Computed values

When N on Te's site next to a vacancy of Te in ZnTe in F-43m (charge +1, Cs symmetry) is calculated with HSE06 at r²SCAN's lattice (remark: the structure may be metastable in r2SCAN; further local modes may be missing), the average N–Zn bond length (4 bonds of the defect N, 64-site supercell, single k-point) is 1.978 Å.

We ran PBEsol at r²SCAN's lattice on a substitutional N impurity at the S site in zinc-blende ZnS (defect with full tetrahedral symmetry, q = -1) and found that its average N–Zn bond length (4 bonds of the defect N, 64-site supercell, single k-point) is 1.958 Å.